Calculations on YbP (space group Fm-3m) with HSE06 yield a site-resolved spin magnetic moment of Yb of 1.00 μ_B. Experiment gives it an ordered moment of 0.79 μB (for Yb).